Within r2SCAN, Cs3CuO3 in No. 63 is found to have an E_f of -1.1 eV/atom.
LaCuCdAs2 in No. 156 was studied in r2SCAN, where its E_f equals -0.8 eV/atom.
Within PBE, Cs3AcI6 in No. 148 is found to have an E_f of -1.6 eV/atom.
Within r2SCAN+rVV10, RbBaInThTe5 in No. 36 is found to have an E_f of -1.3 eV/atom.
Within HSE06, BaLu2MgO5 in No. 71 is found to have an E_f of -3.2 eV/atom.
K2NiBr6 in No. 14 was studied in r2SCAN+rVV10, where its E_f equals -1.1 eV/atom.
Zr3Si6C6N4 in No. 164 was studied in PBE, where its E_f equals -0.7 eV/atom.
Within r2SCAN, SrAgSn in No. 194 is found to have an E_f of -0.5 eV/atom.